{"compound": "Mg3TeSe2", "space_group": "Cc", "method": "r2SCAN and r2SCAN+rVV10", "remark": "signs depend on the cell's orientation", "EO coefficient r23 [pm/V]": -0.20, "EO coefficient r13 [pm/V]": -0.18, "EO coefficient r53 [pm/V]": 0.01, "EO coefficient r31 [pm/V]": 0.00}